First-principles data

Compound  Symmetry  Case  Method  Longest Gd–X distance (X = first-shell neighbor) [Å]  Perpendicular strain ε⊥ along the (001) normal [%]
GdGa  Cmcm  +0.5% biaxial strain in the (001) plane  PBEsol  3.176  -0.398